DFT results

hexagonal AlBN₂ (#187); DFT-LDA; calculated minimum direct energy gap 2.321 eV